rev-vdW-DF2 with HSE06 band edges run on trigonal lithium metaniobate, Al at the Li position (Al_Li), with the pure elements as reservoirs (remark: not checked against measurements) finished: formation energy with Fermi level in mid gap = -3.15 eV, most stable charge with Fermi level in mid gap = 2 e
HSE run on zirconium(IV) oxide (Pca21, No. 29), Li at the Zr position (Li_Zr), with the pure elements as reservoirs (remark: a hybrid suits this metal reservoir poorly; not checked against measurements) finished: formation energy with Fermi level in mid gap = 6.89 eV, most stable charge with Fermi level in mid gap = -3 e, formation energy with Fermi level at valence band top (charge +1) = 9.46 eV, formation energy with Fermi level at valence band top (charge 0) = 10.51 eV, formation energy with Fermi level at valence band top (charge -1) = 11.72 eV, formation energy with Fermi level at valence band top (charge -3) = 15.18 eV
rev-vdW-DF2 with HSE06 band edges run on 2H-moly disulfide, O interstitial defect (O_i), with the pure elements as reservoirs (remark: a lower state may be missing; not checked against measurements) finished: formation energy with Fermi level in mid gap = -0.20 eV, most stable charge with Fermi level in mid gap = 0.00 e
rev-vdW-DF2 with HSE06 band edges run on diamond-cubic germanium (Fd-3m, No. 227), N interstitial defect (N_i), with the pure elements as reservoirs (remark: an unsure finite-size correction; a lower state may be missing; not checked against measurements) finished: formation energy with Fermi level in mid gap = 2.55 eV, most stable charge with Fermi level in mid gap = -1 e
HSE run on β-trisilicon tetranitride, Pd at the Si position (Pd_Si), with the pure elements as reservoirs (remark: a hybrid suits this metal reservoir poorly; not checked against measurements) finished: formation energy with Fermi level in mid gap = 7.55 eV, most stable charge with Fermi level in mid gap = -2 e, formation energy with Fermi level at valence band top (charge +1) = 8.85 eV, formation energy with Fermi level at valence band top (charge 0) = 9.22 eV, formation energy with Fermi level at valence band top (charge -1) = 10.65 eV, formation energy with Fermi level at valence band top (charge -2) = 13.31 eV
r2SCAN+rVV10 with HSE06 band edges run on 2H-WS2 (P63/mmc), interstitial As, with the pure elements as reservoirs (remark: a lower state may be missing; not checked against measurements) finished: formation energy with Fermi level in mid gap = 4.78 eV, most stable charge with Fermi level in mid gap = -1 e
rev-vdW-DF2 with HSE06 band edges run on CuAu-ordered Ga0.5Al0.5As (P-4m2, No. 115), Sb at the Al position (Sb_Al), an ordered alloy, with the pure elements as reservoirs (remark: not checked against measurements) finished: formation energy with Fermi level in mid gap = 2.74 eV, most stable charge with Fermi level in mid gap = 1 e
HSE run on B-diniobium pentoxide, P interstitial defect (P_i), with the pure elements as reservoirs (remark: a lower state may be missing; an unsure finite-size correction; not checked against measurements) finished: formation energy with Fermi level in mid gap = -4.41 eV, most stable charge with Fermi level in mid gap = 5 e, formation energy with Fermi level at valence band top (charge +5) = -14.84 eV
HSE run on ordered In0.75Al0.25As (P-43m, No. 215), Sb at the As position (Sb_As), an ordered alloy, with the pure elements as reservoirs (remark: not checked against measurements) finished: formation energy with Fermi level in mid gap = 0.58 eV, most stable charge with Fermi level in mid gap = 0.00 e, formation energy with Fermi level at valence band top (charge 0) = 0.58 eV
rev-vdW-DF2 with HSE06 band edges run on beta-gallium sesquioxide (C2/m, No. 12), F interstitial defect (F_i), with the pure elements as reservoirs (remark: a lower state may be missing; not checked against measurements) finished: formation energy with Fermi level in mid gap = 0.32 eV, most stable charge with Fermi level in mid gap = -1 e
HSE run on C-type yttrium sesquioxide, La at the Y position (La_Y), on the 8a site with 6 O neighbours at a mean 2.28 Å, with the pure elements as reservoirs (remark: a hybrid suits this metal reservoir poorly; not checked against measurements) finished: formation energy with Fermi level in mid gap = 0.77 eV, most stable charge with Fermi level in mid gap = 0.00 e, formation energy with Fermi level at valence band top (charge 0) = 0.77 eV, formation energy with Fermi level at valence band top (charge -1) = 6.11 eV
rev-vdW-DF2 with HSE06 band edges run on α-Al2O3 (R-3c), Nb on Al's site, with the pure elements as reservoirs (remark: not checked against measurements) finished: formation energy with Fermi level in mid gap = 4.30 eV, most stable charge with Fermi level in mid gap = 1 e